{"compound": "double perovskite TaLa2LiO6", "method": "DFT-r2SCAN", "La 5d orbital occupancy per atom": 1.1, "mean energy of the filled lanthanum 5d states measured from the valence band edge [eV]": -2.26, "La 4f orbital occupancy per atom": 0.2, "mean energy of the filled lanthanum 4f states measured from the valence band edge [eV]": -1.28, "Ta 5d orbital occupancy per atom": 2.3, "mean energy of the filled tantalum 5d states measured from the valence band edge [eV]": -3.14}
{"compound": "(VO)2(SeO3)2·5H2O", "space_group": "C2/c", "method": "r2SCAN+U+rVV10", "bulk/shear modulus ratio": 2.24, "longitudinal speed of sound [km/s]": 4.54, "transverse elastic wave velocity vt [km/s]": 2.41, "average sound velocity [km/s]": 2.69, "T_Debye [K]": 372, "κ_min [W m⁻¹ K⁻¹]": 1.1}
{"compound": "Zn2Pt2YSr", "space_group": "P-3m1", "method": "DFT-r2SCAN", "ρλ product along the least favorable axis [×10⁻¹⁶ Ω m²]": 22.4}
{"compound": "PdLa8As3Te4", "space_group": "R-3m", "method": "r2SCAN+rVV10", "electronic density of states at the Fermi level N(EF) [per eV per atom]": 0.48}
{"compound": "AgCuGa2Te2Se2", "space_group": "C2", "method": "r2SCAN+rVV10", "bulk/shear modulus ratio": 2.64, "longitudinal speed of sound [km/s]": 3.89, "transverse elastic wave velocity vt [km/s]": 1.95, "average sound velocity [km/s]": 2.19, "T_Debye [K]": 221, "κ_min [W m⁻¹ K⁻¹]": 0.50}
{"compound": "La3GaSi3", "space_group": "Imm2", "method": "DFT-r2SCAN", "single-crystal elastic constant C11 [GPa]": 141, "single-crystal elastic constant C12 [GPa]": 55.0, "single-crystal elastic constant C13 [GPa]": 33.2, "single-crystal elastic constant C22 [GPa]": 114, "single-crystal elastic constant C23 [GPa]": 44.4, "single-crystal elastic constant C33 [GPa]": 153}
{"compound": "Sn2UTl3Se6", "space_group": "C2/m", "method": "r2SCAN+rVV10", "E_above_hull [meV atom⁻¹]": 0.0, "cohesive energy [eV per atom]": 3.78, "mass density [g cm⁻³]": 7.38, "formation energy per atom including spin-orbit coupling [eV per atom]": -0.733}
{"compound": "Tl3Pb2NpTe6", "space_group": "C2/m", "method": "r2SCAN+rVV10", "average volume per atom [Å³/atom]": 34.6}
{"compound": "Pt5Sc4Y", "space_group": "P4/mmm", "method": "DFT-r2SCAN", "Y 4d orbital occupancy per atom": 2.1, "occupied Y 4d band center relative to the Fermi level [eV]": -2.90, "Sc 3d orbital occupancy per atom": 1.8, "occupied Sc 3d band center relative to the Fermi level [eV]": -3.09, "Pt 5d orbital occupancy per atom": 9.0, "occupied Pt 5d band center relative to the Fermi level [eV]": -3.76}
{"compound": "PtMoTa6", "space_group": "I4/mmm", "method": "DFT-r2SCAN", "K0 [GPa]": 230}
{"compound": "SnPt3", "space_group": "P63/mmc", "method": "DFT-r2SCAN", "avg. Bader vol. (Pt) [Å3]": 17.2, "avg. Bader vol. (Sn) [Å3]": 13.6}
{"compound": "Al5Pt3Mg2", "space_group": "Cmc21", "method": "DFT-r2SCAN", "absorption cross section per particle volume (C_abs/V) for a small sphere immersed in water, 400 to 700 nm [μm²/μm³]": 20, "absorption cross section per particle volume (C_abs/V) for a small sphere immersed in water, 700 to 1350 nm [μm²/μm³]": 3.7}